{"compound": "amorphous In-Ga-Zn oxide (In:Ga:Zn = 2:1:3)", "system": "H atom (of a hydroxyl; nearest O at 0.981 and 1.82 Å; its O has Zn at 2.02 Å (which has 5 O), In at 2.17 Å (6 O), Zn at 2.18 Å (5 O)) at interstitial H (charge +1; as a hydroxyl; nearest metals Zn at 2.4 Å, Ga at 2.4 Å, In at 2.4 Å, Zn at 2.6 Å and In at 2.7 Å)", "method": "LAK on r²SCAN geometries", "remark": "such values missed their lab check, which had only other elements; a learned potential made the glass; includes a lasting rearrangement of the glass", "quadrupole coupling C_Q of ²H [MHz]": 0.240, "field-gradient asymmetry η": 0.08}